First-principles data

amorphous HfO2 with 6.7 OH per nm², F atom (bonded to Hf of the surface) of reacted XeF2 (split into Xe (with no bond to the surface) and 2 × F (on Hf)), coverage 0.84 per nm² by HSE06 ΔSCF on r²SCAN+rVV10 geometries (remark: not checked against measurements; one small patch, and a learned potential made the glass; other products may be lower) => F 1s BE shift (reference: F attached to Xe in XeF₂ vapor) -3.55 eV